HSE06 on r²SCAN geometries predicts that a Ga atom (bonded to 4 O at 1.80 to 1.94 Å) in low-density a-InGaZnO4 (ρ = 5.24 g/cm³) (defect-free, quenched sample 2) (remark: such values missed their lab check; a learned potential made the glass; the sign means little, as η is near 1) has a C_Q(⁷¹Ga) of -21.3 MHz.